{"compound": "CuCo2", "space_group": "C2/m", "method": "DFT (PBEsol)", "average distance from the Cu site to its 12 nearest neighbors [Å]": 2.488}